Crystal	Symmetry	System	Functional	Result
double perovskite YBa2SbO6	-	molybdenum substitutional on antimony, 1/4 substitution	DFT (PBEsol)	substitution energy -1.05 eV
Ga2PbBr6	R3	-	r2SCAN+D3(BJ)	calculated widest gap near the Fermi level 2.942 eV; calculated gap between filled and empty levels 2.942 eV